Simulation summary

CdB₂GeO₆ (R-3), Zn(Cd) defect, 1 out of 4; LAK; theoretical largest E_g near the Fermi energy: 4.625 eV; theoretical highest occupied to lowest unoccupied eigenvalue gap: 4.625 eV
HgSbP (P3m1), (11-20) surface, 9.6 Å film; hybrid DFT (HSE06); ionization potential: 4.32 eV
CdZn₂STe₂ (C222), neutral V(Zn) defect, 24-atom supercell; r²SCAN+D4; theoretical largest E_g near the Fermi energy: 0.644 eV; theoretical highest occupied to lowest unoccupied eigenvalue gap: 0.000 eV
Ta4CoSi (I422); hybrid DFT (HSE06) (remark: doubtful: it includes the strain energy of another functional's geometry); heat of formation: -0.39 eV atom⁻¹
MgAgCu intermetallic (P4/nmm), (100) face, film thickness 7.6 Å; hybrid DFT (HSE06); DOS within ~0.2 eV of E_F: 0.284 states/eV per atom
Ti₂Nb₃Ru₅ intermetallic, (100)-oriented slab, slab thickness ca. 13 Å, Miller indices {211} in the underlying cubic lattice, Co substitution at the outermost Ru positions; DFT (PBEsol); WF: 4.01 eV
Ca₂RhIn₈ intermetallic (P4/mmm), neutral V(In) defect (site 2 of 3), 33-atom supercell, referenced to the pure elements; r²SCAN+D3(BJ)-ATM; E_form: 1.07 eV
zinc telluride (Pmmn), Cd(Zn) defect (site 1 of 2), 1 out of 12; DD-r²SCANH; theoretical largest E_g near the Fermi energy: 2.337 eV; theoretical highest occupied to lowest unoccupied eigenvalue gap: 2.337 eV [expt.: undoped ZnTe (F-43m): band gap 2.2 eV (approximate)]
Sc2Pt5Zn (Pbam), (100) surface, 13.9 Å film; WC; WF: 3.83 eV
Sn₃Se₃S, neutral Sn(Se) defect (2-fold site) in a sheet, 28-atom supercell; DFT (r2SCAN); theoretical largest E_g near the Fermi energy: 0.295 eV; theoretical highest occupied to lowest unoccupied eigenvalue gap: 0.295 eV
hafnium zirconium niobium sulfide HfZrNb₂S₈ (C2/m), Br(S) defect (site 1 of 4), 1 out of 16; r²SCAN+rVV10; substitutional energy: -0.69 eV
K2HfH2F4 (Amm2); SevenNet-l3i5 (machine-learned potential) (remark: doubtful: the cell and its end members may not have kept one structure); mixing energy relative to K₂HfH₆ and K₂HfF₆ in the P-62m structure: 18.72 meV atom⁻¹
LaFeGe3 (I4mm), (100) surface, 6.5 Å film; AM05; magnetization M: 0.31 μ_B/atom
GeBi₂S₂Te₂ (R3m), two-dimensional crystal, 1-layer-thick film; rVV10; cleavage energy E_cl: 0.49 J/m^2
AuCu₂InSn₄ intermetallic (P-3m1), (11-20) face, film thickness 10.8 Å; DFT (r2SCAN); DOS within ~0.2 eV of E_F: 0.404 states/eV per atom
Hg5SeTe4 (I-4); SCAN (remark: doubtful: it includes the strain energy of another functional's geometry); heat of formation: -0.17 eV atom⁻¹
In₃Sn intermetallic (Pm-3m), (111) face, film thickness 8.1 Å; hybrid DFT (HSE06); theoretical band gap: 0.00 eV [expt.: bulk In3Sn (I4/mmm): band gap 0 eV (a metal, no gap)]
NaSeAsS (Cc), neutral As vacancy, 32-atom cell, from the pure elements; SevenNet-l3i5 (machine-learned potential); E_form: 1.24 eV
Mg6CuGa (Amm2), Li substituting for Mg (site 2 of 4), 1 in 24; PET-OMat-S (machine-learned potential); substitutional energy: -0.27 eV
NbW₂ intermetallic (P-3m1), (10-10) face, film thickness 7.8 Å; r²SCAN+SOC; WF: 3.95 eV
palladium indium germanide Pd₇InGe₂ (I4/mmm); DFT (PBEsol); bulk modulus B: 168 GPa
Rh5Pt2 (I4/mmm), (101) surface, 8.0 Å film; DFT (PBEsol); E_surf: 2.69 J/m^2
CoNi₂Zn intermetallic (R-3m), (10-10) face, film thickness 4.3 Å; SevenNet-l3i5 (machine-learned potential); E_surf: 1.59 J/m^2
Y₂ScNiCu₂Al₃ (Amm2), neutral Alᵢ defect, 36-atom supercell; DFT (r2SCAN); max. displacement of host atoms: 2.501 Å